Calculated properties

HSE06+rVV10 on r²SCAN+rVV10 geometries predicts that one Li atom on a free-standing 1H-WS2 sheet missing one complete WS_6 trigonal prism (initial adsorption site, periodic layer of 74 atoms per supercell) has an energy of the highest occupied state referenced to the atom-side vacuum level of -5.81 eV and a lowest unoccupied molecular orbital (LUMO) energy with respect to the vacuum on the atom's side of the sheet of -5.14 eV.
HSE06+rVV10 on r²SCAN+rVV10 geometries predicts that Ta single atom + V_Se(top) + V_Se(bottom), nearest pair, in free-standing 1T-PtSe2 monolayer (initial adsorption site, periodic layer of 46 atoms per supercell) has an energy of the highest occupied state referenced to the atom-side vacuum level of -5.51 eV and a lowest unoccupied molecular orbital (LUMO) energy with respect to the vacuum on the atom's side of the sheet of -4.70 eV.
HSE06+rVV10 on r²SCAN+rVV10 geometries gives free-standing monolayer 1H-MoS2 with two S vacancies, one in each face and as close as they can be, at 4% biaxial tension (sheet supercell, N_atoms = 79) a vacuum-referenced HOMO energy of -6.15 eV and an ε_LUMO relative to E_vac of -5.05 eV.
HSE06+rVV10 on r²SCAN+rVV10 geometries predicts that free-standing monolayer h-BN with a single B vacancy (in a periodic sheet of 71 atoms) has a vacuum-referenced HOMO energy of -6.62 eV and an ε_LUMO relative to E_vac of -4.47 eV.
r²SCAN+rVV10 predicts that one Mo atom on free-standing monolayer 1T-PtS2 with two S vacancies, one in each face and as close as they can be (where it lands, in a periodic sheet of 46 atoms) has an energy of the highest occupied state referenced to the atom-side vacuum level of -5.79 eV and a lowest unoccupied molecular orbital (LUMO) energy with respect to the vacuum on the atom's side of the sheet of -5.43 eV.
HSE06+rVV10 on r²SCAN+rVV10 geometries gives one Zr atom on free-standing monolayer h-BN with a 21.8° tilt boundary of pentagons and heptagons, with B-B bonds (where it lands from above, in a periodic sheet of 96 atoms) (remark: the cell has a second, opposite boundary) an energy of the highest occupied state referenced to the atom-side vacuum level of -3.67 eV and a lowest unoccupied molecular orbital (LUMO) energy with respect to the vacuum on the atom's side of the sheet of -2.40 eV.
HSE06+rVV10 on r²SCAN+rVV10 geometries gives one Nb atom on free-standing single-layer h-BN with a one-ring hole of six atoms, mono-H-terminated at its 6 rim atoms (initial adsorption site, periodic layer of 72 atoms per supercell) an energy of the highest occupied state referenced to the atom-side vacuum level of -4.06 eV and a lowest unoccupied molecular orbital (LUMO) energy with respect to the vacuum on the atom's side of the sheet of -2.19 eV.
HSE06+rVV10 on r²SCAN+rVV10 geometries gives one Bi atom on free-standing pristine monolayer GaSe (where it lands, in a periodic sheet of 64 atoms) an energy of the highest occupied state referenced to the atom-side vacuum level of -5.48 eV and a lowest unoccupied molecular orbital (LUMO) energy with respect to the vacuum on the atom's side of the sheet of -3.46 eV.